First-principles data

r²SCAN+rVV10 run on barium titanium borate in #148 finished: atomic volume = 11.9 Å^3/atom
r²SCAN+U run on double perovskite Ca2FeOsO6 in P21/c finished: K0 = 180 GPa
r²SCAN run on GaCu3Mn2 in #166, (10-17) surface finished: work function Φ = 4.24 eV
r²SCAN run on Fe5Si3 in #123, (111) surface finished: work function Φ = 4.45 eV
r²SCAN+rVV10 run on MoFeBiYO7 in #9 finished: maximum on-site magnetic moment = 3.79 μB, μ0M = 0.00 T, ferromagnetic stabilization energy relative to the lowest competing magnetic order = -44 meV per magnetic atom
r²SCAN run on tugarinovite (molybdenum(IV) oxide) finished: mass per unit volume = 6.47 g/cm3, ΔE vs. competing phases = -56 meV per atom, E_coh = 5.88 eV/atom, D(EF) = 0.16 per eV per atom [lab value: density = 6.46 g/cm³ (tugarinovite), cohesive energy = 6 eV per atom (heat of atomization of crystalline solid)]
r²SCAN run on MnY4N5 in #87 finished: calculated Eg = 0.20 eV
r²SCAN run on GeW2O6 in #6 finished: calculated Eg = 0.00 eV
derived from the RPA on the spins' coupling (on r²SCAN+U's orbitals) run on Ni14O13F2 in #166 finished: energy gain of the best antiparallel spin arrangement over parallel alignment in the random phase approximation = 106 meV per magnetic atom
r²SCAN run on MoSr3Te5 in #38 (remark: the magnetic order is undecided) finished: magnetic moment = 0.00 μB per atom
r²SCAN run on Sn2PtNb2Zr3 in #87 finished: mass per unit volume = 9.11 g/cm3, ΔE vs. competing phases = 156 meV per atom, E_coh = 5.77 eV/atom, D(EF) = 0.87 per eV per atom
r²SCAN run on TiZr2N4 in #12 finished: formation energy from the elements = -1.77 eV/atom
r²SCAN+U+rVV10 run on CoSnWO6 in P42nm finished: calculated Eg = 2.09 eV
r²SCAN run on ScMn2Al in I4/mmm finished: atomic volume = 16.2 Å^3/atom
r²SCAN+rVV10 run on SnMo2O7 in Pnna finished: formation energy from the elements = -2.02 eV/atom
PBEsol run on Rh5Co3 in #12 finished: K0 = 256 GPa
r²SCAN run on Os3Ru6Ti7Sb4 in #166 finished: atomic volume = 16.2 Å^3/atom
r²SCAN run on MnAl9Si2 in P-3m1, (01-12) surface finished: specific surface energy = 0.99 J m-2
r²SCAN run on PtCr6 in #123 finished: mass per unit volume = 8.96 g/cm3, ΔE vs. competing phases = 51 meV per atom, E_coh = 3.89 eV/atom, D(EF) = 0.35 per eV per atom
r²SCAN run on K2Na3B3 in Pmmm finished: formation energy from the elements = 0.01 eV/atom
r²SCAN+rVV10 run on Ga3S4 in #12 finished: calculated minimum direct band gap = 2.04 eV
r²SCAN run on Ga4CoV5 in #83 finished: magnetic moment = 0.00 μB per atom
r²SCAN run on Ga7Pd2Fe in #139, (211) surface finished: specific surface energy = 0.98 J m-2
r²SCAN run on CaAs2Se4 in #5 finished: formation energy from the elements = -0.70 eV/atom
r²SCAN run on NbTaO4F2 in #1 finished: mass per unit volume = 5.30 g/cm3, E_coh = 6.59 eV/atom
r²SCAN+rVV10 run on half-Heusler MgLiSb in #216 finished: mass per unit volume = 3.52 g/cm3, ΔE vs. competing phases = -87 meV per atom, E_coh = 2.76 eV/atom
r²SCAN run on AgSiF6 in #2, (110) surface finished: ionisation energy = 9.51 eV
PBEsol run on Ni4CoAc in #65 finished: atomic volume = 14.3 Å^3/atom
r²SCAN run on AgScC in #2 finished: formation energy from the elements = -0.36 eV/atom
r²SCAN run on Al2HfNd in #57 finished: mass per unit volume = 6.75 g/cm3, ΔE vs. competing phases = 57 meV per atom, D(EF) = 0.62 per eV per atom
r²SCAN run on Rh2BaO4 in #227 finished: formation energy from the elements = -1.49 eV/atom
r²SCAN+rVV10 run on Si3As2Se3 in #2 finished: mass per unit volume = 3.84 g/cm3, ΔE vs. competing phases = 38 meV per atom, E_coh = 3.88 eV/atom